DFT results

r2SCAN on HSE06 geometries predicts that the Be–As complex (Be_Ga–As_Ga) in cubic GaAs (charge 0, spin 1/2, about Cs symmetry, nucleus: As with 3 Ga at 2.48 to 2.49 Å and 1 As at 2.52 Å, 4.13 Å from the atom with the most spin, mean of 2 alike) (remark: the isotropic part lacks core polarization; in a test radical the isotropic part was over 25% off the all-electron value) has a ⁷⁵As isotropic hfcc of 107 MHz and a b(⁷⁵As) (anisotropic hf term, A∥ = a + 2b) of 45.3 MHz.